* Sc4As3Te (Cmmm, #65), Zr substitutional on Sc (next to 5 As and 1 Te), 1 in 16: MACE-MPA-0 (machine-learned potential) substitution energy E_sub 0.64 eV
* ZnGa4Al5 (P-1, #2), Sn substitutional on Ga (site 2 of 2), 1 in 20: MACE-MPA-0 (machine-learned potential) (remark: doubtful) substitution energy E_sub 0.48 eV
* TaIrZn2 (F-43m, #216), Cu substitutional on Zn (next to 4 Ir and 4 Zn), 1 in 16: MACE-MPA-0 (machine-learned potential) substitution energy E_sub 0.24 eV
* PtCu3 (Pm-3m), Ti substituting for Pt, 1 in 8: SevenNet-0 (machine-learned potential) substitution energy E_sub 0.15 eV